{"compound": "monoclinic Ga₂ZrO₄", "space_group": "P2/m, No. 10", "method": "DFT-r2SCAN", "volume [Å³ per atom]": 14.4}
{"compound": "cubic Zr₅Ir₆Ge₆", "space_group": "Im3̄m, No. 229", "method": "DFT-PBE", "volume [Å³ per atom]": 17.1}
{"compound": "orthorhombic CeZn₂", "space_group": "Imma, No. 74", "method": "DFT-PBE", "largest atomic moment [μB]": 0.73, "magnetisation [T]": 0.18, "size of the spin polarisation at Fermi level [%]": 62, "lead of parallel spins over the best other order [meV per magnetic atom]": 9, "expt.": "ordered moment 1.5 μB (KHg2 type, for Ce, neutron diffraction)"}
{"compound": "monoclinic La(OH)₃·5H₂O", "space_group": "Cm, No. 8", "system": "compare: mixture", "method": "DFT-PBE", "volume in PBE [Å³ per atom]": 9.92, "formation energy in PBE [eV per atom]": -1.312}